Calculated properties

Task: estimate the DFT (r2SCAN) result for Zr3AlC2 MAX phase.
Answer: rms displacement along one axis at 298 K (Zr) 0.053 Å, rms displacement along one axis at 298 K (Al) 0.141 Å and rms displacement along one axis at 298 K (C) 0.063 Å

Task: estimate the HSE06+SOC result for SrAgP (P6_3/mmc, hexagonal).
Answer: undoped Seebeck coefficient with scattering by density of states (600 K) 544 μV/K and undoped Seebeck coefficient with scattering by density of states (900 K) 462 μV/K

Q: What does r2SCAN+SOC give for holes in CuAlS2 (P-4m2)?
A: The Seebeck coefficient at 600 K (doping 1e+18 per cm³) is 707 μV/K, the Seebeck coefficient at 600 K (doping 1e+19 per cm³) is 509 μV/K, the Seebeck coefficient at 600 K (doping 1e+20 per cm³) is 317 μV/K and the Seebeck coefficient at 600 K (doping 1e+21 per cm³) is 159 μV/K.

Task: estimate the r2SCAN+rVV10 result for AgAl5Te8 (P-42m) (at 600 K).
Answer: lattice thermal conductivity 1.3 W/(m K), isotopically pure lattice thermal conductivity 1.3 W/(m K), lattice thermal conductivity in 100 nm grains 1.0 W/(m K), lattice thermal diffusivity 0.98 mm²/s, isochoric heat capacity 1.31 MJ/(m³ K) and heat capacity weighted anharmonic linewidth percent of frequency 2.8

Task: estimate the hybrid DFT (HSE06) result for CaTi(BO3)2 (R-3, rhombohedral).
Answer: electronic permittivity 3.54, refractive index 1.88, birefringence 0.190, reflectance below the gap 0.094 and electronic polarisability 11.4 Å³ per formula unit

Q: What does r2SCAN+U and HSE06 give for Mn3V2O8 (Cmce)?
A: The strongest infrared line is 783 cm-1, the strongest infrared line's intensity is 2390 km/mol, the total infrared intensity is 11118 km/mol and the highest polar longitudinal frequency is 902 cm-1.

Task: estimate the r2SCAN+U result for MnTa2O6 (P42/mnm) (at 300 K).
Answer: lattice thermal conductivity 6.4 W/(m K), isotopically pure lattice thermal conductivity 6.4 W/(m K), lattice thermal conductivity in 100 nm grains 4.6 W/(m K), lattice thermal diffusivity 2.4 mm²/s, isochoric heat capacity 2.69 MJ/(m³ K) and heat capacity weighted anharmonic linewidth percent of frequency 3.1

Task: estimate the DFT (r2SCAN) result for the Hg 4f level in ordered Mg0.25Hg0.75Te (P-43m, cubic) (reference: mercury, in space group 166).
Answer: binding energy from the valence band top 99.71 eV, binding energy shift -0.19 eV, initial state part of the shift -0.62 eV and screening part of the shift 0.43 eV

Task: estimate the r2SCAN+SOC result for HfCoAs (Pnma, orthorhombic) (remark: The undoped crystal's own electrons and holes change the coefficient by 10 μV/K or more up to 10²¹ per cm³ at 300 K, up to 10²¹ at 600 K and up to 10²¹ at 900 K, and the second set's often at heavier doping and lower temperature too. Those values, of which some even have their sign reversed, hang on the overlap, and on giving electrons and holes the same relaxation time. r2SCAN can close a real gap. HSE06 gives these bands no gap).
Answer: undoped conductivity over relaxation time (300 K) 12 ×10¹⁸ per Ω m s, undoped conductivity over relaxation time (600 K) 19 ×10¹⁸ per Ω m s and undoped conductivity over relaxation time (900 K) 26 ×10¹⁸ per Ω m s

Q: What does HSE06+SOC give for electron carriers in Sr2WN3 (P-1, triclinic)?
A: The Seebeck coefficient at 300 K (doping 1e+18 per cm³) is -515 μV/K, the Seebeck coefficient at 300 K (doping 1e+19 per cm³) is -318 μV/K, the Seebeck coefficient at 300 K (doping 1e+20 per cm³) is -139 μV/K and the Seebeck coefficient at 300 K (doping 1e+21 per cm³) is -35 μV/K.

Task: estimate the r2SCAN+SOC result for Sr4Bi2O (I4mm, tetragonal) (remark: The undoped crystal's own electrons and holes change the coefficient by 10 μV/K or more up to 10¹⁸ per cm³ at 900 K, and the second set's often at heavier doping and lower temperature too. Those values hang on the gap, and on giving electrons and holes the same relaxation time. r2SCAN usually makes a gap too narrow. HSE06 gives these bands a gap of 0.88 eV).
Answer: undoped carriers of each sign (600 K) 1.1e+16 per cm³ and undoped carriers of each sign (900 K) 2.8e+17 per cm³

Task: estimate the DFT (r2SCAN) result for BaNb2N4 (Cc).
Answer: highest polar longitudinal frequency 927 cm-1